Computed values

Within r2SCAN, K2LaIO6 [Fm-3m] is found to have a formation energy from the elements of -1.9 eV per atom.
PbLiKCl₆ [R3, No. 146] was studied in r²SCAN+rVV10, where its formation energy from the elements equals -1.5 eV per atom.
ZnCuPd₂ [Fm-3m, No. 225] (nonmagnetic calculation) was studied in r2SCAN, where its formation energy from the elements equals -0.4 eV per atom.
GaLiRb₂F₆ [R-3m, No. 166] was studied in PBE, where its formation energy from the elements equals -2.8 eV per atom.
Within HSE06, thallium tetrafluoroborate [I4₁/amd, No. 141] is found to have a formation energy from the elements of -2.8 eV per atom.
Cr₅CsTe₂Se₆ [C2/m, No. 12] was studied in PBE, where its formation energy from the elements equals -0.5 eV per atom.
Within r2SCAN, AgYTe₂ [Fd-3m, No. 227] is found to have a formation energy from the elements of -1.0 eV per atom.
Within r2SCAN, Os₄Nb₅Gd [P4/m, No. 83] is found to have a formation energy from the elements of -0.2 eV per atom.
HoLiS₂ [R-3m, No. 166] was studied in r²SCAN+rVV10, where its formation energy from the elements equals -2.1 eV per atom.
Within r²SCAN+rVV10, ZnNi2F6 [P-31m] is found to have a formation energy from the elements of -2.4 eV per atom.
Be₁₀Ce₂C₇ [I4/mmm, No. 139] was studied in PBE, where its formation energy from the elements equals -0.2 eV per atom.
PtBr4 [Fdd2] was studied in HSE06+D3, where its formation energy from the elements equals -0.1 eV per atom. Experimentally, PtBr4 (Pbca) has a formation enthalpy of -156.5 kJ/mol (298 K).